DFT results

- Rb + Tc system (two neutral atoms in free space), lowest electronic state found, spin-unrestricted: scalar-relativistic r2SCAN mean-square total spin ⟨S²⟩ at a distance of 1.4 Å 2.01, mean-square total spin ⟨S²⟩ at a distance of 1.5 Å 2.01, mean-square total spin ⟨S²⟩ at a distance of 1.6 Å 1.00, mean-square total spin ⟨S²⟩ at a distance of 1.8 Å 1.00, mean-square total spin ⟨S²⟩ at a distance of 2 Å 2.19, mean-square total spin ⟨S²⟩ at a distance of 2.2 Å 6.05
- an isolated pair of neutral Be and C atoms, lowest electronic state found, spin-unrestricted: scalar-relativistic r2SCAN mean-square total spin ⟨S²⟩ at a distance of 0.6 Å 0.00, mean-square total spin ⟨S²⟩ at a distance of 0.7 Å 0.00, mean-square total spin ⟨S²⟩ at a distance of 0.8 Å 0.00, mean-square total spin ⟨S²⟩ at a distance of 0.9 Å 0.00, mean-square total spin ⟨S²⟩ at a distance of 1 Å 0.00, mean-square total spin ⟨S²⟩ at a distance of 1.1 Å 2.01
- Cl + Ba system (two neutral atoms in free space), lowest electronic state found, spin-unrestricted: scalar-relativistic r2SCAN mean-square total spin ⟨S²⟩ at a distance of 1.2 Å 3.76, mean-square total spin ⟨S²⟩ at a distance of 1.3 Å 3.76, mean-square total spin ⟨S²⟩ at a distance of 1.4 Å 0.87, mean-square total spin ⟨S²⟩ at a distance of 1.5 Å 0.76, mean-square total spin ⟨S²⟩ at a distance of 1.6 Å 0.75, mean-square total spin ⟨S²⟩ at a distance of 1.8 Å 0.75
- Zr + Ru system (two neutral atoms in free space), lowest electronic state found, spin-unrestricted: scalar-relativistic r2SCAN mean-square total spin ⟨S²⟩ at a distance of 0.7 Å 2.01, mean-square total spin ⟨S²⟩ at a distance of 0.8 Å 0.26, mean-square total spin ⟨S²⟩ at a distance of 0.9 Å 0.00, mean-square total spin ⟨S²⟩ at a distance of 1 Å 0.00, mean-square total spin ⟨S²⟩ at a distance of 1.1 Å 0.00, mean-square total spin ⟨S²⟩ at a distance of 1.2 Å 0.18
- Ni + Sb system (two neutral atoms in free space), lowest electronic state found, spin-unrestricted: scalar-relativistic r2SCAN mean-square total spin ⟨S²⟩ at a distance of 1.3 Å 3.76, mean-square total spin ⟨S²⟩ at a distance of 1.4 Å 3.76, mean-square total spin ⟨S²⟩ at a distance of 1.5 Å 0.76, mean-square total spin ⟨S²⟩ at a distance of 1.6 Å 0.76, mean-square total spin ⟨S²⟩ at a distance of 1.8 Å 0.76, mean-square total spin ⟨S²⟩ at a distance of 2 Å 0.95
- Fe + Sn system (two neutral atoms in free space), lowest electronic state found, spin-unrestricted: scalar-relativistic r2SCAN mean-square total spin ⟨S²⟩ at a distance of 2.2 Å 3.18
- Sn + Os system (two neutral atoms in free space), lowest electronic state found, spin-unrestricted: scalar-relativistic r2SCAN mean-square total spin ⟨S²⟩ at a distance of 0.4 Å 2.01, mean-square total spin ⟨S²⟩ at a distance of 0.45 Å 1.16, mean-square total spin ⟨S²⟩ at a distance of 0.5 Å 3.01, mean-square total spin ⟨S²⟩ at a distance of 0.6 Å 0.00, mean-square total spin ⟨S²⟩ at a distance of 0.7 Å 0.00, mean-square total spin ⟨S²⟩ at a distance of 0.8 Å 0.00
- an isolated pair of neutral Be and B atoms, lowest electronic state found, spin-unrestricted: scalar-relativistic r2SCAN mean-square total spin ⟨S²⟩ at a distance of 0.05 Å 0.75, mean-square total spin ⟨S²⟩ at a distance of 0.07 Å 0.75, mean-square total spin ⟨S²⟩ at a distance of 0.1 Å 0.75, mean-square total spin ⟨S²⟩ at a distance of 0.125 Å 0.75, mean-square total spin ⟨S²⟩ at a distance of 0.15 Å 0.75, mean-square total spin ⟨S²⟩ at a distance of 0.2 Å 0.76
- an isolated pair of neutral Rb and In atoms, lowest electronic state found, spin-unrestricted: scalar-relativistic r2SCAN mean-square total spin ⟨S²⟩ at a distance of 0.3 Å 2.02, mean-square total spin ⟨S²⟩ at a distance of 0.35 Å 2.02, mean-square total spin ⟨S²⟩ at a distance of 0.4 Å 2.00, mean-square total spin ⟨S²⟩ at a distance of 0.45 Å 6.01, mean-square total spin ⟨S²⟩ at a distance of 0.5 Å 6.01, mean-square total spin ⟨S²⟩ at a distance of 0.6 Å 6.01
- an isolated pair of neutral Ba and La atoms, lowest electronic state found, spin-unrestricted: scalar-relativistic r2SCAN mean-square total spin ⟨S²⟩ at a distance of 2.4 Å 3.79, mean-square total spin ⟨S²⟩ at a distance of 2.6 Å 8.76, mean-square total spin ⟨S²⟩ at a distance of 2.8 Å 8.76
- an isolated pair of neutral Mg and Cl atoms, lowest electronic state found, spin-unrestricted: scalar-relativistic r2SCAN mean-square total spin ⟨S²⟩ at a distance of 0.4 Å 3.76, mean-square total spin ⟨S²⟩ at a distance of 0.45 Å 0.76, mean-square total spin ⟨S²⟩ at a distance of 0.5 Å 0.75, mean-square total spin ⟨S²⟩ at a distance of 0.6 Å 0.76, mean-square total spin ⟨S²⟩ at a distance of 0.7 Å 0.76, mean-square total spin ⟨S²⟩ at a distance of 0.8 Å 0.76
- As + Tl system (two neutral atoms in free space), lowest electronic state found, spin-unrestricted: scalar-relativistic r2SCAN mean-square total spin ⟨S²⟩ at a distance of 0.35 Å 2.01, mean-square total spin ⟨S²⟩ at a distance of 0.4 Å 1.00, mean-square total spin ⟨S²⟩ at a distance of 0.45 Å 2.02, mean-square total spin ⟨S²⟩ at a distance of 0.5 Å 2.01, mean-square total spin ⟨S²⟩ at a distance of 0.6 Å 2.01, mean-square total spin ⟨S²⟩ at a distance of 0.7 Å 2.00
- Si + Te system (two neutral atoms in free space), lowest electronic state found, spin-unrestricted: scalar-relativistic r2SCAN mean-square total spin ⟨S²⟩ at a distance of 2 Å 0.00
- an isolated pair of neutral Kr and Pt atoms, lowest electronic state found, spin-unrestricted: scalar-relativistic r2SCAN mean-square total spin ⟨S²⟩ at a distance of 0.35 Å 6.11, mean-square total spin ⟨S²⟩ at a distance of 0.4 Å 2.02, mean-square total spin ⟨S²⟩ at a distance of 0.45 Å 0.00, mean-square total spin ⟨S²⟩ at a distance of 0.5 Å 0.00, mean-square total spin ⟨S²⟩ at a distance of 0.6 Å 0.00, mean-square total spin ⟨S²⟩ at a distance of 0.7 Å 0.08
- an isolated pair of neutral Ar and Sr atoms, lowest electronic state found, spin-unrestricted: scalar-relativistic r2SCAN mean-square total spin ⟨S²⟩ at a distance of 3.25 Å 0.00, mean-square total spin ⟨S²⟩ at a distance of 3.5 Å 0.00, mean-square total spin ⟨S²⟩ at a distance of 3.75 Å 0.00, mean-square total spin ⟨S²⟩ at a distance of 4 Å 0.00
- F + La system (two neutral atoms in free space), lowest electronic state found, spin-unrestricted: scalar-relativistic r2SCAN mean-square total spin ⟨S²⟩ at a distance of 0.6 Å 2.06, mean-square total spin ⟨S²⟩ at a distance of 0.7 Å 2.22, mean-square total spin ⟨S²⟩ at a distance of 0.8 Å 0.62, mean-square total spin ⟨S²⟩ at a distance of 0.9 Å 0.77, mean-square total spin ⟨S²⟩ at a distance of 1 Å 2.00, mean-square total spin ⟨S²⟩ at a distance of 1.1 Å 2.00